First-principles data

[r2SCAN meta-GGA] TaW (space group Fd-3m), (110) surface, 6.8 Å film: work function = 4.8 eV
[DFT (PBEsol)] (100) tetragonal Ce2Pd2Cd surface (space group P4/mbm), 11.5 Å thick: work function = 2.9 eV
[DFT (PBEsol)] (100) tetragonal InBi3Te4 surface (space group I4/mmm), 9.6 Å thick: work function = 4.1 eV
[r2SCAN meta-GGA] (100) tetragonal Mg5Sc3 surface (space group I4/mmm), 12.6 Å thick: work function = 3.8 eV
[r²SCAN+SOC] TaRuSi (space group P21/m), (010) surface, 3.7 Å film: work function = 4.5 eV
[DFT-LDA] (110) tetragonal VNiGa2 surface (space group P4/mmm), 7.7 Å thick: work function = 4.7 eV
[HSE06 hybrid DFT] (100) orthorhombic Hf4RhPd surface (space group Cmmm), 9.2 Å thick: work function = 3.9 eV
[optB88-vdW] Ti3W3Al2 (space group R32), (10-10) surface, 10.2 Å film: work function = 4.2 eV
[MVS] (0001) rhombohedral Rh3In4 surface (space group R-3m), 7.2 Å thick: work function = 4.1 eV
[r2SCAN meta-GGA] Zr4GeC2As, (11-20)-cut slab, roughly 8 Å in thickness, outermost Zr sites occupied by Sc: work function = 3.2 eV
[DFT (PBEsol)] tetragonal MnN (manganese mononitride) (space group I4/m), (100) facet, 11.1 Å thick: work function = 4.8 eV
[r2SCAN meta-GGA] (010) monoclinic La6C2N surface (space group C2/m), 7.3 Å thick: work function = 2.5 eV